DFT results

r2SCAN+rVV10 predicts that the band of the rock of NH2 bonded to Si (one mode per cell) at the reacting site before the step N-H* + SiH3(NiPr2) → N-SiH3* + HNiPr2 on β-Si3N4(0001) with NH2 and NH coverages of 6.0 and 6.0 nm⁻² (simulation cell of 1.5 nm²) (remark: not checked against measurements; less sure, as it couples to atoms that were held) has an IIR per cell (E ⊥ surface) of 0.1 km/mol.

r2SCAN + T-matrix and Boltzmann transport gives substitutional phosphorus on the oxygen site in IGZO (ZnInGaO4) [R3m] (direction-averaged, ordered crystal model, O site in a 3 Ga/1 Zn coordination shell, off-centre relaxation of P, defect charge q = +1, N_def = 1×10^20 cm^-3, phonon-electron scattering omitted) (remark: this method missed its lab check on dopants that give free carriers; the defect's scattering is probably a little low; the real, disordered material conducts heat much less well) a lattice contribution to thermal conductivity at room temperature including boundary scattering with Lb = 20 nm of 4.63 W m-1 K-1, a lattice contribution to thermal conductivity at room temperature including boundary scattering with Lb = 100 nm of 7.58 W m-1 K-1 and a lattice contribution to thermal conductivity at room temperature including boundary scattering with Lb = 1000 nm of 12.6 W m-1 K-1.